Computed values

compound, symmetry, method, bulk modulus B [GPa]
Y3Mg3RhIrCu, "P-6, hexagonal", r²SCAN, 82
Sm8CoGa3, "P6_3mc, hexagonal", r²SCAN, 51
Y2Pd4AlGe3, "P-4m2, tetragonal", r²SCAN, 127
Pd7Te, Fm-3m, r²SCAN, 168